Simulation summary

The (100) surface of Cs2UO4 (space group No. 139) (4.4 Å film) was studied in HSEsol, where its ionization energy equals 4.53 eV.
A Sb dopant on a S site in ScInS2 (space group No. 194) (1 in 16) was studied in PBEsol, where its ΔE_sub equals 2.67 eV.
Within PBEsol, a neutral Pd-on-Zr antisite (5-fold site) in HfZr2Pd4As4 (space group No. 1) (33-atom cell, from the pure elements) is found to have a defect formation energy of 2.76 eV.
The neutral Al self-interstitial in ZrIn2Al (space group No. 139) (36-atom cell) was studied in HSE06, where its electronic density of states near the Fermi level (within about 0.4 eV) equals 0.223 states/eV per atom.
Within rev-vdW-DF2, a neutral Te-on-Mo antisite (next to 4 S and 2 Te) in Mo4S4SeTe3 (space group No. 8) (24-atom cell, from the pure elements) is found to have a defect formation energy of 4.85 eV.
Within HSE06, LuScGe2 (space group No. 6) is found to have an atomic volume of 20.2 Å³ per atom.
Hf4IrAuSi4 (space group P4/m) was studied in TPSS, where its electronic density of states near the Fermi level (within about 0.4 eV) equals 0.405 states/eV per atom.
The (110) surface of Fe5PtPdNi3 (space group P4mm) (7.3 Å film) was studied in HSE06, where its calculated bandgap equals 0.00 eV.
Within PET-MAD-S 1.6 (machine-learned potential), the (100) surface of Ca3Pd2Au7 (space group C2/m) (9.0 Å film) is found to have a surface energy γ of 0.97 J/m2.
Within PBEsol, the (110) surface of Nb4N5 (space group No. 87) (9.7 Å film) is found to have a surface energy γ of 2.46 J/m2.
Within MACE-MPA-0 (machine-learned potential), Br substituting for Cl (site 2 of 2) in RbCl (space group R3m) (1 in 14) is found to have a ΔE_sub of 0.34 eV.
A neutral Ge-on-Sn antisite in AgSn2GeAs4 (space group No. 121) (32-atom cell, from the pure elements) was studied in PBEsol, where its defect formation energy equals 0.15 eV.
A neutral Pd-on-Pt antisite in MgPt2Pd8 (space group No. 2) (33-atom cell) was studied in BEEF-vdW, where its electronic density of states near the Fermi level (within about 0.4 eV) equals 1.312 states/eV per atom.
Within r2SCAN+rVV10, the neutral Ni vacancy in NiHgF6 (space group No. 148) (32-atom cell) is found to have a total magnetic moment per cell of 2 μ_B and a maximum spin magnetic moment on a single atom of 0.181 μ_B.
Within PBEsol+D3, a neutral C vacancy (site 4 of 4) in M-carbon (C) (32-atom cell, from the pure elements) (remark: doubtful: it includes the strain energy of another functional's geometry) is found to have a defect formation energy of 6.79 eV.
NaLiBe2As2 (space group No. 164) was studied in PBEsol, where its minimum optical phonon frequency ω_min at the Γ point (imaginary modes negative) equals 74.32 1/cm.
Within r2SCAN, Sn substituting for Al in Mo3Al2C (space group P4132) (1 in 16) (remark: doubtful: the cells may differ in a second way, such as a distortion that only some of them made, so their differences needn't come from the stated change) is found to have a ⟨d⟩ from the doped site to its 12 NNs of 2.876 angstrom.
Within LDA, HfZr2Cu (space group P4/mmm) is found to have an electronic density of states near the Fermi level (within about 0.4 eV) of 0.911 states/eV per atom.
Within PBEsol, Ir substituting for W (site 2 of 2) in monoclinic WO3 (space group P21/c) (1 in 8) is found to have a unit-cell edge length a of 7.527 angstrom, a cell parameter along the b axis of 7.562 angstrom, a cell parameter along the c axis of 10.67 angstrom, a ⟨d⟩ from the doped site to its 6 NNs of 1.890 angstrom and a volumetric strain based on volume per atom of -1.412 %.
Within OFR2, MgIr4NiGa2 (space group P4/mmm) is found to have an electronic density of states near the Fermi level (within about 0.4 eV) of 0.512 states/eV per atom, a spin polarization near the Fermi level of -17.80 % and a maximum spin magnetic moment on a single atom of 0.941 μ_B.
Within r2SCAN, the (100) surface of Fr5Br4I (space group No. 71) (10.5 Å film) is found to have a surface energy γ of 0.17 J/m2.
MgCd4O5 (space group No. 87) was studied in PBEsol, where its atomic volume equals 12.3 Å³ per atom.
Within BEEF-vdW, the neutral Al vacancy (next to 6 Al, 3 Cu and 3 Ni) in Ni2CuAl2 (space group No. 160) (35-atom cell) is found to have an electronic density of states near the Fermi level (within about 0.4 eV) of 0.579 states/eV per atom.
A Mn dopant on a Cu site in chalcopyrite CuInSe2 (1 in 8) was studied in r2SCAN, where its ΔE_sub equals -0.09 eV.